{"formula": "SnGeSe2", "sg": "C2", "xc": "DFT-r2SCAN", "energy relative to the ordered C2/m structure [meV per atom]": -15.34}
{"formula": "monoclinic ordered Sn0.25Ge0.75P", "sg": "Pm, #6", "xc": "vdW-DF2", "remark": "doubtful: it includes the strain energy of another functional's geometry", "energy relative to the ordered C2/m structure [meV per atom]": 3.820}
{"formula": "triclinic Mg2ZnCdO4", "sg": "P1, #1", "case": "Cm order", "xc": "vdW-DF", "remark": "doubtful: it includes the strain energy of another functional's geometry", "energy relative to the ordered C2/m structure [meV per atom]": 5.200}
{"formula": "monoclinic ordered Hf0.5Ti0.5Se2", "sg": "C2/c, #15", "xc": "PET-OMat-S (machine-learned potential)", "remark": "doubtful: it includes the strain energy of another functional's geometry", "energy relative to the ordered C2/m structure [meV per atom]": -0.066}
{"formula": "triclinic Ba4Cu2Au", "sg": "P1, #1", "case": "P1 order", "xc": "DFT-HSE06", "remark": "doubtful: it includes the strain energy of another functional's geometry", "energy relative to the ordered C2/m structure [meV per atom]": -0.402}
{"formula": "triclinic Sb4As2SeS2", "sg": "P-1, #2", "case": "P-1 order", "xc": "MS-B86bl", "remark": "doubtful: it includes the strain energy of another functional's geometry", "energy relative to the ordered C2/m structure [meV per atom]": 1.728}
{"formula": "triclinic PtNb2S6", "sg": "P-1, #2", "case": "Cm order", "xc": "optB88-vdW", "remark": "doubtful: it includes the strain energy of another functional's geometry", "energy relative to the ordered C2/m structure [meV per atom]": 0.030}
{"formula": "triclinic Hf4CN2", "sg": "P1, #1", "case": "P1 order with 25% unlike pairs", "xc": "MACE-MPA-0 (machine-learned potential)", "energy relative to the ordered C2/m structure [meV per atom]": -13.56}
{"formula": "triclinic Ba2Cu2Cd2Te5", "sg": "P1, #1", "xc": "DFT-HSE06", "remark": "doubtful: it includes the strain energy of another functional's geometry", "energy relative to the ordered C2/m structure [meV per atom]": 41.11}
{"formula": "triclinic MgY2Zn2Cd2", "sg": "P-1, #2", "case": "P-1 order with 29% unlike pairs", "xc": "DFT-HSE06", "remark": "doubtful: it includes the strain energy of another functional's geometry", "energy relative to the ordered C2/m structure [meV per atom]": 18.06}
{"formula": "triclinic SrCa2In2As4", "sg": "P1, #1", "case": "P1 order", "xc": "DFT-HSE06", "remark": "doubtful: it includes the strain energy of another functional's geometry", "energy relative to the ordered C2/m structure [meV per atom]": 7.144}
{"formula": "RuTeCl", "sg": "P1", "xc": "r2SCAN+rVV10", "remark": "doubtful: two programs disagree under rev-vdW-DF2", "energy relative to the ordered C2/m structure [meV per atom]": 31.90}
{"formula": "triclinic Ba2OHI", "sg": "P-1, #2", "case": "P-1 order with 43% unlike pairs", "xc": "DFT-HSE06", "remark": "doubtful: it includes the strain energy of another functional's geometry", "energy relative to the ordered C2/m structure [meV per atom]": -3.779}
{"formula": "triclinic Ag2BiGaSe4", "sg": "P-1, #2", "case": "P-1 order", "xc": "WC", "remark": "doubtful: it includes the strain energy of another functional's geometry", "energy relative to the ordered C2/m structure [meV per atom]": -9.142}
{"formula": "triclinic Rb2BaZn2S4", "sg": "P-1, #2", "case": "P-1 order with 50% unlike pairs", "xc": "BLYP", "remark": "doubtful: it includes the strain energy of another functional's geometry", "energy relative to the ordered C2/m structure [meV per atom]": 20.39}
{"formula": "monoclinic Au8Ag2InGa", "sg": "C2/m, #12", "case": "Immm order", "xc": "DFT-r2SCAN", "remark": "doubtful: it includes the strain energy of another functional's geometry", "energy relative to the ordered C2/m structure [meV per atom]": -0.172}
{"formula": "triclinic HfSnSe4", "sg": "P-1, #2", "case": "P-1 order with 50% unlike pairs", "xc": "r2SCAN+D3(BJ)", "energy relative to the ordered C2/m structure [meV per atom]": -16.93}
{"formula": "trigonal BaY2Se3", "sg": "P-3m1, #164", "case": "P3m1 order with 33% unlike pairs", "xc": "DFT-r2SCAN", "remark": "doubtful", "energy relative to the ordered C2/m structure [meV per atom]": -0.003}
{"formula": "triclinic Ta2SnS6", "sg": "P1, #1", "case": "Cm order", "xc": "SevenNet-l3i5 (machine-learned potential)", "remark": "doubtful: it includes the strain energy of another functional's geometry", "energy relative to the ordered C2/m structure [meV per atom]": -1.785}
{"formula": "triclinic Ca2MgTl4Al2", "sg": "P-1, #2", "case": "P-1 order with 67% unlike pairs", "xc": "BEEF-vdW", "remark": "doubtful: it includes the strain energy of another functional's geometry", "energy relative to the ordered C2/m structure [meV per atom]": 16.29}
{"formula": "triclinic Pb3HgTe4", "sg": "P1, #1", "case": "P1 order with 46% unlike pairs", "xc": "DFT-HSE06", "remark": "doubtful: it includes the strain energy of another functional's geometry", "energy relative to the ordered C2/m structure [meV per atom]": 2.672}
{"formula": "orthorhombic YPtSiGe", "sg": "Cmcm, #63", "xc": "AM05", "remark": "doubtful: it includes the strain energy of another functional's geometry", "energy relative to the ordered C2/m structure [meV per atom]": -57.05}
{"formula": "Li2TaO3", "sg": "C2/m", "case": "Imm2 order", "xc": "DFT (LDA)", "remark": "doubtful: it includes the strain energy of another functional's geometry", "energy relative to the ordered C2/m structure [meV per atom]": -29.69}
{"formula": "monoclinic IrSnTe4", "sg": "C2/m, #12", "case": "P2/m order with 0% unlike pairs", "xc": "PET-MAD-S 1.6 (machine-learned potential)", "energy relative to the ordered C2/m structure [meV per atom]": 39.45}